a single W adatom on one pseudomorphic layer of Zn grown on Cu(111) was studied in r²SCAN+rVV10 (remark: this method missed its lab check on metal adatoms; the adatom is metastable, as it's lower once it enters or rearranges the surface; functionals disagree on its spin; the added element's arrangement is assumed), where its adsorption energy from the free atom (negative if bound) equals -3.152 eV.
Within r²SCAN+rVV10, an isolated Ru adatom on Ru(0001) with 0.25 ML of Sn substituted into the surface layer (remark: this method missed its lab check on metal adatoms; functionals disagree on its spin; the slab's magnetism may be an artefact; the added element's arrangement is assumed) is found to have an adsorption energy from the free atom (negative if bound) of -4.625 eV.
Within GGA-PBEsol, Mo/Ta(2 ML)/W(110) (single adatom, pseudomorphic film) (remark: the same calculation in r2SCAN+rVV10 missed its lab check on metal adatoms; the added element's arrangement is assumed) is found to have an adsorption energy from the free atom (negative if bound) of -5.359 eV.
a single Ir adatom on Pt_1ML/Ir(111) (pseudomorphic) was studied in r²SCAN+rVV10 (remark: this method missed its lab check on metal adatoms; functionals disagree on its spin; the added element's arrangement is assumed), where its adsorption energy from the free atom (negative if bound) equals -4.318 eV.
Within RPBE, a single Ru_ad on Ru-substituted Mo(110) (top-layer Ru atomic fraction 0.25) (remark: the same calculation in r2SCAN+rVV10 missed its lab check on metal adatoms; the added element's arrangement is assumed) is found to have an adsorption energy from the free atom (negative if bound) of -5.774 eV.